Computed values

crystal & space group & theory & result \\
\hline
K$_4$Ge$_2$O[B$_4$O$_8$(OH)]$_2$ & C2/c, No. 15 & HSE & theoretical E$_g$ 6.24 eV \\
nickel gold scandium oxide NiAu$_2$ScO$_6$ & C2/c, No. 15 & r²SCAN+U & electric field gradient V$_{zz}$ at Ni -9.56 ×10²¹ V/m²; EFG asymmetry parameter η at the Ni site 0.13; Ni quadrupolar coupling magnitude 37.4 MHz; frequency of the uppermost Ni NQR line 18.8 MHz; electric field gradient V$_{zz}$ at Sc 6.68 ×10²¹ V/m²; EFG asymmetry parameter η at the Sc site 0.60 \\
C10H17ON & P1 & r²SCAN+rVV10 & average QTAIM charge of C 0.17 e; average QTAIM charge of H 0.05 e; average QTAIM charge of O -1.17 e; average QTAIM charge of N -1.35 e \\
lecontite (NH$_4$NaSO$_4$·2H$_2$O) & - & r²SCAN+rVV10 & electric field gradient V$_{zz}$ at Na 0.65 ×10²¹ V/m²; EFG asymmetry parameter η at the Na site 0.81; Na quadrupolar coupling magnitude 1.64 MHz; frequency of the uppermost Na NQR line 0.903 MHz; electric field gradient V$_{zz}$ at N 0.132 ×10²¹ V/m²; EFG asymmetry parameter η at the N site 0.80 \\